Simulation summary

Crystal; System; Functional; Remark; Stable charge across the gap of Si [e]
SiO2 on Si(001); Si dangling bond (backed by three Si, a model of the Pb1 centre) with P in place of the Si near the interface, 0.7 Å into the Si from interface 2; r²SCAN; "one site in one model; shallow levels aren't counted"; 0.00